| Crystal | Symmetry | Method | Mean electron effective mass [electron masses] |
|---|---|---|---|
| CaGe4O9 | #5 | r²SCAN+D3(BJ)-ATM | 0.36 |
| MgHg2Zn2Te5 | #44 | LDA | 0.05 |
| Lu2HfZrN2O4 | #5 | GGA-PBEsol | 0.57 |
| Cu4Zn2SiGeS8 | #6 | BEEF-vdW | 0.23 |